Computed values

gamma-lithium iron(III) oxide(110) slab, sites: 1
functional: RPA, on RPBE's structures
remark: relaxed again to a c axis 6% longer than its try's
H$_2$O adsorption energy (RPA): -1.22 eV